First-principles data

| Crystal | Symmetry | Functional | Energy of formation [eV/atom] |
|---|---|---|---|
| CoGeIr₂Ni₃Si₅ | Pmm2, orthorhombic | MACE-MPA-0 (machine-learned potential) | -0.39 |
| Be₃CuSe₂Te₂ | C2, monoclinic | DFT-PBEsol | -0.38 |